Compound	Symmetry	Case	Theory	Remark	Result
InGaZnO4 (IGZO)	P2/m, no. 10	Mg dopant on a Zn site neighboring a N dopant on an O site (Mg_Zn–N_O), ordered cation arrangement, O site bonded to 2 Ga and 2 Zn at 2.03 Å on average, net magnetization 1 μB (q = 0), 0 μB (q = -1)	HSE06 + one-dimensional multiphonon theory	the pair isn't bound at some charges; such values missed their lab check badly, and real capture can be far faster	direct multiphonon electron capture cross-section at 300 K, charge state 0 1.7e-15 cm²; direct multiphonon electron capture cross-section at 150 K, charge state 0 2.5e-15 cm²; direct multiphonon electron capture cross-section at 450 K, charge state 0 1.3e-15 cm²; Cn (300 K, direct multiphonon capture, defect charge q = 0 before capture) 3.9e-08 cm³/s; Ea of the electron capture cross section around 300 K, defect initially in charge state 0 -0.02 eV
4H-silicon carbide	-	Sc dopant on a Si site neighboring a Si vacancy (Sc_Si–V_Si), Si_k–Si_k site pair, M(q = 0) = 1 μ_B, M(q = -1) = 2 μ_B	r²SCAN + one-dimensional multiphonon theory with HSE06 coupling	the same atoms are lower as another defect; the spin is unsure; may be a broken-symmetry spin state; such values missed their lab check badly, and real capture can be far faster	direct multiphonon electron capture cross-section at 300 K, charge state 0 6.6e-24 cm²